When the band of the O-H stretch of hydrogen-bonded OH bonded to Si (one mode per cell) at the reacting site after the step O-H* + O-MoCl4* → (O)2MoCl3* + HCl (earlier: MoCl5 binds at O-H and loses Cl as HCl) on amorphous SiO2 with 4.1 OH per nm² (1.5 nm² cell) is calculated with GGA-PBEsol (remark: one small patch, and a learned potential made the glass; the product may have lower forms), the mean length of the stretching bonds is 0.994 Å.